Simulation summary

Task: estimate the r2SCAN result for F on N's site next to Mn on Ga's site in wurtzite GaN [P63mc] (net spin 4 μB at charge +2 and 5 μB at charge +1).
Answer: mass-weighted displacement ΔQ between the charge states (+2/+1) 1.68 amu^½ Å and largest displacement of an atom between the charge states (+2/+1) 0.16 Å

Task: estimate the r2SCAN on r2SCAN+rVV10 geometries result for a surface O atom (bonded to 4 Mg, and to Ta of the adsorbate; 0.7 Å above the adsorbate-free surface's top heavy atom) beside intact adsorbed TaCl5 on bare MgO(100) (coverage 0.71 per nm²) (remark: a bond of the surface opens).
Answer: Bader charge of O (ground state) -1.40 e and Bader charge of O (with the core hole, counting its charge) -0.87 e